{"formula": "TaMoSe4", "sg": "Cm, no. 8", "case": "2D sheet, 2-layer stack", "xc": "HSE06+D3(BJ)", "remark": "doubtful: this k-mesh is coarse for a metal", "ionization potential [eV]": 5.58}